Computed values

## ZrTe3 (space group P2_1/m)
LDA results
enthalpy of formation: -0.7 eV/atom

## NiOsSb4 (space group P2_1/c)
r²SCAN results
enthalpy of formation: -0.1 eV/atom

## Y2CI (space group P63/mmc)
r2SCAN+rVV10 results
enthalpy of formation: -1.0 eV/atom

## ScAlTe (space group P4/nmm)
PBEsol results
enthalpy of formation: -0.7 eV/atom

## Li2PbSn2 (space group I4mm)
r²SCAN results
enthalpy of formation: -0.2 eV/atom

## Ac2ZnO4 (space group Cmce)
r²SCAN results
enthalpy of formation: -3.0 eV/atom

## NaCaTaSeS3 (space group Pnma)
r2SCAN+rVV10 results
enthalpy of formation: -1.5 eV/atom

## PtCuBi (space group F-43m)
r2SCAN+rVV10 results
enthalpy of formation: 0.0 eV/atom

## KBa2LuSi2O8 (space group C2/c)
r²SCAN results
enthalpy of formation: -3.2 eV/atom

## Hg3AsS4Cl (space group P6_3mc)
r²SCAN results
enthalpy of formation: -0.3 eV/atom

## LiBeBN2 (space group Pmm2)
r²SCAN results
enthalpy of formation: -1.0 eV/atom

## SrCaN (space group R3m)
rev-vdW-DF2 results
enthalpy of formation: -0.8 eV/atom